Calculated properties

Compound & Space group & System & Functional & Result \\
\hline
RhSc3C4 & C2/m, monoclinic & (001)-oriented surface, outermost layer Sc, subsurface Rh and, on the other side, outermost layer 2 C, subsurface 2 Sc, 2 C and Sc & r2SCAN meta-GGA & averaged surface energy E_surf 1.76 J/m²; average isotropic surface stress (positive = tensile) 0.3 N/m \\
YScO4 & Cm, monoclinic & Cl_O, 2a position, fractional coordinates 0.78, 0, 0.66, equilibrated with the crystal's decomposition phases & r²SCAN with HSE06 band edges & defect formation energy with E_F halfway between the VBM and CBM 3.44 eV \\